First-principles data

Gd,F-codoped monoclinic Hf0.5Zr0.5O2 (P21/c) with Gd on 6.25% of cation sites and F on 3.12% of anion sites, stress-free, Hf15Zr15Gd2O62F2 SQS supercell, one configuration by DFT (PBEsol) (remark: not checked against measurements) → shortest pseudocubic lattice parameter 5.147 Å, intermediate-length cell edge in the pseudocubic setting 5.211 Å, longest pseudocubic axis 5.308 Å
polar orthorhombic (Pca21) Hf0.5Zr0.5O2 with Ca on 3.12% of the cation sites and compensating vacancies on 1.56% of the O sites, clamped to the polar phase's (001) plane at 0% biaxial strain, in its own lowest orientation, one quasi-random Zr16Hf15CaO63 cell by r2SCAN meta-GGA (remark: not checked against measurements) → shortest pseudocubic lattice parameter 5.056 Å, intermediate-length cell edge in the pseudocubic setting 5.098 Å, longest pseudocubic axis 5.269 Å
La-doped m-Hf0.5Zr0.5O2 (P21/c), 6.25 cat% La, with 1.56% compensating O vacancies, in-plane lattice fixed to the polar phase's (001) plane at 0% biaxial strain, most stable orientation of this phase, one Hf15Zr15La2O63 special quasirandom structure by DFT-LDA (remark: not checked against measurements) → shortest pseudocubic lattice parameter 5.022 Å, intermediate-length cell edge in the pseudocubic setting 5.225 Å, longest pseudocubic axis 5.233 Å
antipolar orthorhombic (Pbca) HfO2 with Pb on 3.12% of the cation sites and compensating vacancies on 1.56% of the O sites, stress-free, one quasi-random Hf31PbO63 cell by DFT (PBEsol) (remark: not checked against measurements) → shortest pseudocubic lattice parameter 4.987 Å, intermediate-length cell edge in the pseudocubic setting 5.067 Å, longest pseudocubic axis 5.233 Å